Q: What does rev-vdW-DF2 give for the band of the Ge-Si stretch of SiH2 bonded to Ge and Si (mixed with the rock of SiH2 bonded to Ge and Si; rock of SiH3 bonded to Si; 2 modes per cell) at the reacting site after the step Si2H6(g) → Si2H5* + H* (at neighbouring atoms of two dimers in one row (bare Si and bare Ge)) on clean, 2×1-reconstructed (001) face of silicon (in-plane cell area of 2.4 nm²) (remark: the product may have lower forms)?
A: The harmonic wavenumber (intensity-weighted mean) is 322 cm-1.

Q: What does r²SCAN+rVV10 give for the band of the bend of OH bonded to Si (mixed with the Si-O stretch of OH bonded to Si; motion of the slab's own bonds; the 4th highest in wavenumber of 4 such; one mode per cell) at the reacting site before the step O-H* + SiMe3(NMe2) → O-SiMe2(NMe2)* + CH4 on amorphous SiO2 with 4.1 OH/nm² (in-plane cell area of 1.5 nm²) (remark: such values missed their lab check in r2SCAN+rVV10; one small patch, and a learned potential made the glass; less sure, as it couples to atoms that were held)?
A: The harmonic wavenumber is 832 cm-1.